| Crystal | Symmetry | Functional | E_f [eV atom⁻¹] |
|---|---|---|---|
| Ga2Sn2S5 | Pna21 | r2SCAN0 | -0.71 |
| tetragonal lithium yttrium fluoride | I4_1/a | revPBE | -3.64 |